DFT results

Formula	Case	Theory	Remark	Result
freestanding (112)-oriented tetragonal HfO2 (P42/nmc) thin film with a thickness of 8 cation layers	reference cell for hkl: 3.6 × 3.6 × 5.2 Å, adsorbate loading per face: 1 HCl per 36 Å²	r²SCAN+rVV10	not checked against measurements; it may have no barrier to the lower form; sensitive to the arrangement of H; only metastable; the k-mesh can miss a band edge	ionization energy averaged over both surfaces 8.35 eV; electron affinity averaged over both surfaces 3.62 eV; calculated bandgap (counting any surface states) 4.73 eV
a free-standing (011) film of 8 cation layers cut from monoclinic (P21/c) Hf0.5Zr0.5O2	Hf and Zr in alternate planes, at +1.5% biaxial strain, bare	r²SCAN+rVV10	the same calculation in HSE06 missed its lab check; the k-mesh can miss a band edge	IP (bulk VBM, higher-vacuum-level side) 6.22 eV; depth of the bulk valence band maximum below the lower of the two surface vacuum levels 6.18 eV
freestanding ZrO2 membrane with (001) faces and 8 cation layers, derived from the monoclinic P21/c polymorph	with 2 adsorbed H2O per face in a 27 Å² surface unit cell	one-shot HSE06 on r²SCAN+rVV10 orbitals and geometries	this method missed its lab check; sensitive to the arrangement of H; the k-mesh can miss a band edge	ionization energy from the bulk VBM averaged over both surfaces 7.12 eV